InAl3P4 (space group P-43m), Ni atom occupying an Al lattice site, ordered alloy by r²SCAN with HSE06 band edges (remark: less sure for a partly filled d or f shell; a charge may not be stable; the host's gap may be too narrow; this method missed its lab check) => (+/2+) CTL above the VBM 0.09 eV, (+/2+) CTL below the CBM 2.31 eV, (0/+) CTL above the VBM 0.25 eV, donor ionization energy (0/+) 2.15 eV
homogeneous gas-phase protolytic reaction between Al(OH)2Cl and H2O producing Al(OH)3 and HCl by ωB97M-V//ωB97X-D3(BJ) => Δ_rH(298 K) 20.2 kJ mol⁻¹, free enthalpy of reaction Δ_rG at 100 °C and 1 bar 26.2 kJ mol⁻¹, free enthalpy of reaction Δ_rG at 200 °C and 1 bar 27.6 kJ mol⁻¹, free enthalpy of reaction Δ_rG at 300 °C and 1 bar 28.9 kJ mol⁻¹, free enthalpy of reaction Δ_rG at 400 °C and 1 bar 30.1 kJ mol⁻¹
amorphous SiO2 bearing 2.1 trimethylsiloxy (OSiMe3) groups and 2.1 OH groups per nm², recoil ejection of Si(CH3)3 from the surface, 11.59 eV of recoil energy imparted along the outward normal to the entire Si(CH3)3 moiety, attached via 1 Si–O bond with its Si lying 2.09 Å beneath the topmost atom, 1.45 nm² simulation cell, 0 K, single run by r²SCAN molecular dynamics (remark: a learned potential made the glass) => E_kin,⊥(Si(CH3)3) at t = 104.8 fs 1.36 eV, E_kin,⊥(Si(CH3)3) at t = 133.3 fs 1.11 eV
amorphous oxide of In and Zn in the atomic ratio 2:1, O atom (bonded to 3 In; 3.39 Å from the defect) at an O vacancy holding two H (charge +2; as one H on metal and a hydroxyl; the missing O was bonded to 4 In; nearest metals In at 1.9 Å, In at 2.4 Å, In at 2.5 Å, In at 2.9 Å and Zn at 3.5 Å) by HSE06 on r²SCAN geometries (remark: such values missed their lab check; a learned potential made the glass) => C_Q(¹⁷O) 5.81 MHz
O vacancy near the interface of amorphous Al2O3 on monolayer WSe2, d = 5.5 Å from interface 2 into a-Al2O3, local coordination 3 × Al by HISS (remark: one site in one model; one charge is only metastable; includes a wider rearrangement of the stack; an unsure charge correction; a lower structure may be missing; the same calculation in HSE06 missed its lab check) => CTL (+2/+1) referenced to the VBM of single-layer WSe2 2.27 eV
amorphous oxide of In and Ga in the atomic ratio 1:5, Ga atom (bonded to 4 O and 1 H; to 4 O without the defect; 1.63 Å from the defect) at an O vacancy holding one H (charge -1; as H on metal; the missing O was bonded to 3 Ga; nearest metals Ga at 1.6 Å, Ga at 1.8 Å, Ga at 2.5 Å, Ga at 3.4 Å and Ga at 3.6 Å) by r2SCAN (remark: such values missed their lab check; a learned potential made the glass; metals trap two of the electrons, and in HSE06 such forms are almost never as stable as charge +1) => ⁷¹Ga quadrupole coupling constant (C_Q) 12.2 MHz, electric field gradient asymmetry parameter 0.35
amorphous ZrO2, reaction Zr-O + H2S → Zr-SH + H-O of one molecule with one Zr-O bond, at one 2.18 Å bond picked as typical, with the attacked Zr bonded to 7 O, and the leaving O to 3 Zr at angles of 102° and 103° to the bond by PBE0-D3(BJ) on r²SCAN+rVV10 geometries (remark: barely checked against measurements; a learned potential made the glass; other bonds change too; probably about 0.2 eV too low, to judge by coupled cluster on molecules; the search is unsure in glasses with a metal; the attacked bond doesn't fully break; a higher saddle may lie on the way) => ΔE‡ (relative to the separated gas molecule and glass) 3.79 eV, barrier to reaction from the molecule's energetically most favourable state beside the bond 0.51 eV
Ni(CH2CHCH2)2 adsorbate on the NiSi(111) slab with mixed Ni–Si termination and a pre-existing adlayer of 1.7 CH2CHCH2 units per nm², 1.16 nm² of surface per periodic cell by rev-vdW-DF2 (remark: the layer rearranges into a higher form than its reference, and a lower one may exist) => shortest Ni–Si bond length between adsorbate and surface 2.20 Å, nearest-neighbour distance from adsorbate Ni to surface Ni 2.65 Å, shortest C–Si bond length between adsorbate and surface 1.95 Å, longest Ni-C bond length in the adsorbate 2.23 Å, d_max(C-C) within the adsorbate 1.52 Å
step Hf(N(CH3)2)(NH2)* → Hf(NH2)* + N(CH3)2* on the Hf/N-terminated HfN(100) surface by harmonic transition-state theory on rev-vdW-DF2 (remark: this method missed its lab check on barriers) => log10 of the forward rate constant in s⁻¹ at 200 °C -5.1, log10 of the forward rate constant in s⁻¹ at 300 °C -1.9, log10 of the forward rate constant in s⁻¹ at 400 °C 0.3, log10 of the reverse reaction rate per site in s⁻¹ at unit coverages and 300 °C 7.8
CoSi2 (cobalt disilicide) (space group Fm-3m), interstitial He diffusion, kick-out of Co by He en route, 1 bar He, infinite dilution, compound formation suppressed by RPBE + harmonic transition-state theory on rescaled r²SCAN geometries and vibrations (remark: not checked against measurements; one saddle of the network is mostly a move of host atoms, with an assumed prefactor) => log10 P (permeability in atoms/m/s, T = 100 °C) -42.5, log10 P (permeability in atoms/m/s, T = 400 °C) -16.3, log10 P (permeability in atoms/m/s, T = 800 °C) -4.1
W adatom on Rh(110) by PBEsol (remark: the adatom is metastable, as it's lower once it enters or rearranges the surface) => energy change when the adatom swaps with a surface atom -0.940 eV
C_O + H near the interface of amorphous HfO2 on amorphous In3GaZn2O8, a-In3GaZn2O8 side of interface 1, d = 0.5 Å by HSE06 (remark: one site in one model; shallow levels aren't counted; the passivant doesn't stay bonded at the defect; the defect moves or rebonds away from this site) => charge state stable throughout the band gap of amorphous In3GaZn2O8 7 e
alpha-Al2O3 (space group R-3c), Si on Al's site next to Y on Al's site, charge 0, spin 1/2, about C3 symmetry, nucleus: Al with 6 O at 1.83 to 2.01 Å, 3.39 Å from the atom with the most spin, mean of 3 alike by HSE06 (remark: this charge is never the stable one; the isotropic part lacks core polarization) => isotropic ²⁷Al HFCC 6.59 MHz, ²⁷Al anisotropic hyperfine constant b (A∥ = a + 2b) 0.61 MHz
gaseous BF(NH2), name: amidofluoroboron by G0W0@ωB97X-D3(BJ)//ωB97X-D3(BJ) (remark: not checked against measurements) => vertical ionization energy from occupied level 7 (counted from the HOMO, degenerate levels as one) 18.1 eV, vertical ionization energy from occupied level 8 (counted from the HOMO, degenerate levels as one) 19.3 eV, vertical ionization energy from occupied level 9 (counted from the HOMO, degenerate levels as one) 28.2 eV, vertical ionization energy from occupied level 10 (counted from the HOMO, degenerate levels as one) 37.8 eV
hydroxylated MgO(111), with 13.1 bridging OH per nm², after adsorbing 6.6 HCl per nm², removal of one surface atom as H2O(g), 0.92 nm² cell by RPBE//r²SCAN+rVV10 (remark: not checked against measurements; a rebuilt layer, which a real surface needn't reach; an upper bound) => energy required for removal at the least strongly held site found, any ligands being taken from the surface 1.10 eV
dissociation of adsorbed SiH3Cl into adsorbed SiH2Cl and adsorbed H on Si-terminated MnP-type RhSi(011) (axes b < a < c) precovered with 12.6 Si atoms/nm², 1.58 nm² of surface per periodic cell by RPBE//rev-vdW-DF2 (remark: the search may have missed a lower arrangement of the layer) => activation barrier for the back reaction starting from separately adsorbed products 1.17 eV, TS energy vs. gas-phase reactant 0.61 eV
TiN(111) with Ti termination, clean, etch step CHF3(g) → CHF2 (on 3 Ti) + F (on 3 Ti) (CHF3 breaking its C-F bond), simulation cell with a 0.93 nm² cross-section parallel to the surface by r²SCAN+rVV10 (remark: its electronic state is in doubt; r2SCAN+rVV10's magnetism here may be an artefact) => ΔZPE of reaction (separated reactants → product) -0.11 eV
gaseous ScHCl2, name: dichlorohydridoscandium by binary-encounter-Bethe (BEB) theory on G0W0 levels//ωB97X-D3(BJ) (remark: not checked against measurements) => total electron-impact ionization cross section at 12 eV 0.143 Å², total electron-impact ionization cross section at 15 eV 1.93 Å², total electron-impact ionization cross section at 20 eV 4.79 Å², total electron-impact ionization cross section at 30 eV 8.21 Å², total electron-impact ionization cross section at 50 eV 10.6 Å², total electron-impact ionization cross section at 70 eV 11.0 Å²
AlH(CH3) on the CO-modified RuAl(100) slab (aluminum termination, initial CO surface density 11.2 per nm²), 1.07 nm² of surface per periodic cell by optB88-vdW//rev-vdW-DF2 (remark: the same calculation in rev-vdW-DF2 missed its lab check on clean surfaces; the layer rearranges into a higher form than its reference, and a lower one may exist; an adsorbed state may be short-lived) => formation energy with respect to solid Al and gas-phase CH4 0.67 eV
β-Si3N4 (10-10), starting from the bare surface, with 3 O in place of 2 N at 3.0 per nm², recoil ejection of Si from the surface, Si launched straight out along the surface normal, 2×Si-N + 2×Si-O bonds, 0.88 Å under the highest atom, A = 1.32 nm², T = 0 K by HSE06 on r²SCAN geometries (remark: not checked against measurements) => E_removal (neutral Si to infinite separation, unrelaxed) 17.21 eV
a vacancy of Pt beside an adatom of H in free-standing monolayer 1T-PtSe2 by r²SCAN+rVV10 => preferred charge state when the Fermi level lies at the middle of the band gap 0.00 e
single N adatom on clean InAs(110) by rev-vdW-DF2 (remark: the same calculation in r2SCAN+rVV10 missed its lab check on barriers; the adatom is metastable, as it's lower once it enters or rearranges the surface; it may sink or react before it hops) => E_a for hopping along the fast-diffusion direction 0.852 eV
monoclinic hafnium(IV) oxide (space group P21/c), complex formed by a Ta atom occupying a Hf lattice site and a Zr atom occupying a Hf lattice site, charge 0, spin 1/2, about C1 symmetry, nucleus: Zr with 7 O at 2.04 to 2.28 Å, part of the defect, 3.4 Å from the atom with the most spin by PBEsol on HSE06 geometries => Voronoi spin population of the atom 0.050 electrons
wurtzite aluminium nitride, complex formed by an O atom occupying a N lattice site and a Zr atom occupying an Al lattice site, q = -2, point group C1 by r2SCAN => interatomic distance d_O–Al from the defect O, averaged over 2 adjacent Al atoms 1.818 Å, total spin magnetic moment 0 μ_B
single H2O molecule + free-standing monolayer h-BN with a 4-atom pore (an N and its three first neighbours missing) and 6 rim atoms each terminated by one H, saddle-point configuration for penetration by r²SCAN+rVV10 => ω_max of the guest (harmonic, fixed sheet) 3780 cm-1, harmonic frequency of the adsorbate's 2nd highest mode (frozen substrate) 3561 cm-1, 3rd highest guest harmonic frequency in the rigid-membrane approximation 1620 cm-1, adsorbate harmonic frequency with the sheet frozen (4th highest mode) 757 cm-1, adsorbate harmonic frequency with the sheet frozen (5th highest mode) 501 cm-1, adsorbate harmonic frequency with the sheet frozen (6th highest mode) 386 cm-1
4H-carborundum, Cr at an interstitial site, 4H polytype, charge state +1, spin S = 1/2, scattering by free carriers excluded, orientationally averaged by PBEsol (partly with r²SCAN force constants) + T-matrix and Boltzmann transport (remark: the same calculation in r2SCAN missed its lab check on dopants that give free carriers; the defect's scattering is probably a little low; leaves out scattering by the defect's spin or reorientation) => defect concentration giving Δκ_L/κ_L,0 = −10% at 300 K 7.7e+18 cm^-3, defect concentration giving Δκ_L/κ_L,0 = −50% at 300 K 1.1e+20 cm^-3
the reactant complex of the gas-phase abstraction Ir(EtCp)(CO)2 + Cl → Ir(cyclo[C(CH2CH2)CHCHCHCH])(CO)2 + HCl, doublet by PW6B95-D3(BJ)//ωB97X-D3(BJ) (remark: not checked against measurements) => enthalpy minus the summed enthalpies of the isolated reactants, all at 298 K -138.9 kJ mol⁻¹
W(110) (clean surface), C atom (in C2H5; bonded to 2 H and C, and to 3 W of the surface; one of 2 alike) of the adsorbed product of the step ZnEt* → Zn* + Et* (earlier: ZnEt2 dissociates at its bond to Et), areal coverage of 0.88 per square nanometer by r²SCAN ΔSCF on r²SCAN+rVV10 geometries (remark: its lab check passed, but had no case like this; the product may have lower forms) => C 1s core-level binding energy (CLBE, Fermi-level reference, aligned to one measured peak) 284.84 eV
amorphous oxide of Ga and Zn in the atomic ratio 5:1, Ga atom (bonded to 4 O; 3.92 Å from the defect) at interstitial H (charge -1; as a hydroxyl; nearest metals Ga at 2.2 Å, Zn at 2.5 Å, Ga at 2.5 Å, Ga at 2.7 Å and Ga at 3.1 Å) by r2SCAN (remark: such values missed their lab check; a learned potential made the glass; metals trap two of the electrons; includes a lasting rearrangement of the glass) => ⁷¹Ga quadrupole coupling constant (C_Q) -16.7 MHz, electric field gradient asymmetry parameter 0.84
gaseous WCl2(OH), name: dichloro(hydroxo)tungsten by binary-encounter-Bethe (BEB) theory on G0W0 levels//ωB97X-D3(BJ) (remark: not checked against measurements) => electron-impact ionisation rate coefficient for Maxwellian electrons at kT = 2 eV 5.2e-16 m³/s, electron-impact ionisation rate coefficient for Maxwellian electrons at kT = 3 eV 3.7e-15 m³/s, electron-impact ionisation rate coefficient for Maxwellian electrons at kT = 5 eV 2.2e-14 m³/s, electron-impact ionisation rate coefficient for Maxwellian electrons at kT = 10 eV 1.1e-13 m³/s
product complex of the gas-phase silylation YCp3 + SiH4 → Y(SiH3)Cp2 + CpH, multiplicity: singlet by ωB97X-D3(BJ) => entropy change from the isolated reactants at 298 K and 1 bar -110.9 J/(mol K), Hirshfeld charge of the first reactant fragment 0.31 e
diamond-cubic germanium (space group Fd-3m), interstitial O diffusion, path: the lowest for long-range travel, charge 0 by r2SCAN => diffusion barrier 2.01 eV